* AuCaO2 (C2/m): DFT-PBEsol orientationally averaged effective hole mass (harmonic average) 0.587 m_e, G_Hill 39.67 GPa, aggregate Young's modulus Y (VRH) 105.6 GPa, Poisson's ratio from the Hill-averaged bulk and shear moduli 0.331, longitudinal sound velocity v_l (polycrystalline) 4.407 km/s
* Cu2AgRh (Pmm2): DFT (r2SCAN) resistivity ρ at 300 K 13 μΩ·cm
* CaMg3C6 (Pm): DFT (r2SCAN) volumetric mass density 2.256 g cm⁻³, mean distance to the closest neighbouring atom 1.690 Å, cell parameter a 5.412 Å, b 3.842 Å, unit cell dimension c 6.555 Å, cell angle beta (conventional cell) 92.14 °
* CaZn2Cu4 (I4/mmm): DFT (LDA) formation energy -0.1 eV per atom
* IrLiRb2I5Br (Cm): DFT (LDA) (remark: doubtful: it includes the strain energy of another functional's geometry) energy of mixing ΔE_mix (reference states: Rb2LiIrBr6 and Rb2LiIrI6, both in space group P-3m1) 1.109 meV per atom
* SnHf3 (Pm-3m), using the Ti3Sn cell parameters: PBEsol+SOC near-Fermi-level density of states (DOS, window half-width ≈ 0.2 eV) 0.962 states/eV per atom, Fermi velocity averaged over the Fermi surface 3.701 10⁵ m/s
* In2ZrF6 (P-3m1): optB88-vdW formation energy -3.1 eV per atom
* Sb6S3Se2Te4 (Cm), at 3 gigapascals: optB88-vdW atomic volume 28 Å³ per atom
* RhFeSi2 (P4/mmm), using the FeCoSi2 cell parameters: mBEEF magnetic moment 0.3 μB per atom
* wurtzite BeS (P63mc), biaxial ε_∥ = +2%, (0001) plane: hybrid DFT (HSE06) calculated smallest direct gap 5.958 eV
* Al3CuPt4 (P4/mmm): r²SCAN+rVV10 near-Fermi-level density of states (DOS, window half-width ≈ 0.2 eV) 0.250 states/eV per atom
* AlIn2PSb2 (Cm), at 4 gigapascals: hybrid DFT (HSE06) calculated band-gap energy 1.3 eV
* AlFe4Ge3 (Im-3m): RPA@PBEsol (remark: doubtful: it includes the strain energy of another functional's geometry) energy of mixing ΔE_mix (reference states: FeAl and FeGe, both in space group Pm-3m) -33.24 meV per atom
* CdSrAsI (R-3m), +2% biaxial strain parallel to (0001), zero out-of-plane strain: HSE06+D3(BJ) (remark: without LO-TO splitting) maximum zone-center phonon frequency (no LO-TO splitting) 185 cm^-1
* HfZnAl2 (P4/mmm): optB88-vdW near-Fermi-level density of states (DOS, window half-width ≈ 0.2 eV) 0.259 states/eV per atom, Fermi velocity averaged over the Fermi surface 8.146 10⁵ m/s
* PtRh (P4/mmm): DFT (r2SCAN) volumetric mass density 17.07 g cm⁻³, mean distance to the closest neighbouring atom 2.736 Å, cell parameter a 2.739 Å, unit cell dimension c 3.865 Å, average nearest-neighbor distance at the 12-coordinate Rh site 2.737 Å